We ran DFT (r2SCAN) on cubic GaAuScZr (space group F-43m, No. 216) and found that its density of states within about 0.2 eV of the Fermi level is 1.293 states/eV per atom and its mean Fermi velocity is 2.077 10⁵ m/s. We ran DFT (PBEsol) on MgOsO3 (space group R-3) and found that its density of states within about 0.2 eV of the Fermi level is 0.501 states/eV per atom, its spin polarisation near the Fermi level is 44.10 % and its largest spin moment on one atom is 0.530 μB. We ran DFT (PBEsol) on orthorhombic TaSrP₂Cl (space group Ima2, No. 46) (+2.4% biaxial strain in the (001) plane) (remark: doubtful) and found that its density of states within about 0.2 eV of the Fermi level is 0.120 states/eV per atom. We ran DFT (LDA) on orthorhombic Mo₂TiZrSi₄ (space group Pmm2, No. 25) and found that its density of states within about 0.2 eV of the Fermi level is 0.614 states/eV per atom. We ran DFT (r2SCAN) on orthorhombic PbSn₂Si₅ (space group Cmm2, No. 35) (+1% biaxial strain in the (001) plane) and found that its density of states within about 0.2 eV of the Fermi level is 0.040 states/eV per atom, its energy relative to the unstrained cell is 1.758 meV/atom and its mean in-plane stress, positive in tension is 1.111 GPa. When cubic Ag₃Pt (space group Pm-3m, No. 221) (+1.5% biaxial strain in the (001) plane) is calculated with DFT (PBE), the density of states within about 0.2 eV of the Fermi level is 0.321 states/eV per atom and the mean Fermi velocity is 8.809 10⁵ m/s. We ran DFT (PBEsol) on orthorhombic TiHfB₂ (space group Pmc2₁, No. 26) (-1% uniaxial strain along [100]) and found that its density of states within about 0.2 eV of the Fermi level is 0.506 states/eV per atom, its energy relative to the unstrained cell is 1.806 meV/atom and its uniaxial stress, positive in tension is -4.951 GPa. When tetragonal CoCuSr₂O₆ (space group P4/mmm, No. 123) (+2% uniaxial strain along [100]) is calculated with DFT (PBEsol), the density of states within about 0.2 eV of the Fermi level is 0.633 states/eV per atom, the spin polarisation near the Fermi level is -61.66 %, the largest spin moment on one atom is 1.857 μB, the energy relative to the unstrained cell is 1.720 meV/atom and the uniaxial stress, positive in tension is 2.779 GPa. When γ-titanium aluminide is calculated with DFT (PBEsol), the density of states within about 0.2 eV of the Fermi level is 0.900 states/eV per atom, the mean Fermi velocity is 3.726 10⁵ m/s, the shear modulus (Hill average) is 70.19 GPa, the Young's modulus (Hill average) is 175.6 GPa, the Poisson's ratio (Hill average) is 0.251 and the longitudinal speed of sound in a polycrystal is 7.351 km/s. In experiments on TiAl (γ, P4/mmm), the shear modulus is 70.1 GPa, the Young's modulus is 175 GPa and the Poisson's ratio is 0.238. We ran MS2 on ZrSi (space group F-43m) (at 12 GPa) (remark: doubtful: the average over energy may be far from the value at the Fermi level itself, and can even change the other way) and found that its density of states within about 0.2 eV of the Fermi level is 0.513 states/eV per atom. We ran SCAN on BiIn3Se2Te4 (space group Imm2) (remark: doubtful) and found that its density of states within about 0.2 eV of the Fermi level is 0.450 states/eV per atom. When CoPtO₂ delafossite (-1.5% biaxial strain in the (0001) plane) is calculated with DFT (PBE) (remark: doubtful), the density of states within about 0.2 eV of the Fermi level is 0.221 states/eV per atom.